Calculated properties

| Compound | Space group | Theory | Theoretical band gap [eV] |
|---|---|---|---|
| HgCuTlTe2 | Pnma, orthorhombic | r²SCAN+rVV10 | 0.17 |
| Sn2Pt2La | P4/nmm, tetragonal | r2SCAN | 0.00 |